* diamond cubic Si [Fd-3m], Fe on Si's site: DFT-r2SCAN nearest-neighbour Fe–Si distance, charge state +1 2.38 Å, off-centre displacement of the Fe atom at charge +1 0.01 Å